CuIrRh$_6$ (#123) / r2SCAN / Bader volume averaged over Rh sites 13.8 Å3 / Bader volume averaged over Ir sites 14.9 Å3 / Bader volume averaged over Cu sites 10.6 Å3
Au$_8$CaZn$_2$ (#12) / r2SCAN / V$_{zz}$(Ca) -1.43 ×10²¹ V/m² / EFG asymmetry parameter η at the Ca site 0.69 / Ca quadrupolar coupling magnitude 1.41 MHz / highest ν$_{NQR}$(Ca) 0.286 MHz / V$_{zz}$(Zn) 2.68 ×10²¹ V/m² / EFG asymmetry parameter η at the Zn site 0.55